Computed values

SiSn (P3m1), Al substituting for Si (site 2 of 4), 25% Al by r2SCAN → density of states within about 0.4 eV of the Fermi energy 0.189 states/eV per atom